DFT results

compound; space group; system; functional; remark; result
Nb3Ni2; #139; (110)-oriented surface, 4.5 Å film; AM05; -; DOS near EF (about ±0.2 eV) 1.234 states/eV per atom
PdAuSn6Sb2; -; (100) film, about 12 Å thick (on the ordered crystal's own axes), with In for the outermost Sn; BEEF-vdW; doubtful: the cells may differ in a second way, such as a distortion that only some of them made, so their differences needn't come from the stated change; DOS near EF (about ±0.2 eV) 0.409 states/eV per atom
V2CoPd; #123; (110)-oriented surface, 5.5 Å film; DFT (PBEsol); -; DOS near EF (about ±0.2 eV) 1.117 states/eV per atom
ScPd2Sn; -; (10-10) film, about 12 Å thick (on the ordered crystal's own axes), with Pt for the outermost Pd; v2-sregTM; -; DOS near EF (about ±0.2 eV) 0.646 states/eV per atom
Ti3In; #221; (111)-oriented surface, 4.7 Å film; HSE03; -; DOS near EF (about ±0.2 eV) 1.537 states/eV per atom
FeCoGa; #107; (100)-oriented surface, 7.1 Å film; DFT (r2SCAN); -; "DOS near EF (about ±0.2 eV) 0.493 states/eV per atom; spin polarisation near the Fermi level -43.92 %; highest spin moment of any atom 3.060 μ_B"
YbAuIn; P-62m; (10-10) surface, 20.2 Å film; hybrid DFT (HSE06); doubtful; DOS near EF (about ±0.2 eV) 0.417 states/eV per atom
Ge6SiC; Cm; -; HISS; -; DOS near EF (about ±0.2 eV) 0.018 states/eV per atom
L12 Fe3Ni; -; (111)-oriented surface, 4.0 Å film; DFT (PBEsol); -; "DOS near EF (about ±0.2 eV) 1.129 states/eV per atom; spin polarisation near the Fermi level -72.40 %; highest spin moment of any atom 2.675 μ_B"
V3C; -; (100) film, about 8 Å thick, with W for the outermost V; DFT (PBEsol); -; DOS near EF (about ±0.2 eV) 0.670 states/eV per atom
Ca2YAu2AgIn3; #38; (010)-oriented surface, 20.3 Å film; DFT (r2SCAN); doubtful; DOS near EF (about ±0.2 eV) 0.548 states/eV per atom
MoNi2Si2; #127; (100)-oriented surface, 16.8 Å film; hybrid DFT (HSE06); -; DOS near EF (about ±0.2 eV) 0.263 states/eV per atom
Sr5Sn2; -; (001) film, about 8 Å thick, with In for the outermost Sn; DFT (PBEsol); -; DOS near EF (about ±0.2 eV) 0.993 states/eV per atom
Ta2NbP3; -; (10-10) film, about 10 Å thick ({11-20} on the underlying hexagonal axes), with Mo for the outermost Ta; HISS+SOC; -; DOS near EF (about ±0.2 eV) 0.424 states/eV per atom
MgAu6Zn5; #71; (001)-oriented surface, 19.7 Å film; BEEF-vdW; -; DOS near EF (about ±0.2 eV) 0.273 states/eV per atom
V2Mo2Al3; #166; (0001)-oriented surface, 6.1 Å film; DFT (PBEsol); -; DOS near EF (about ±0.2 eV) 0.990 states/eV per atom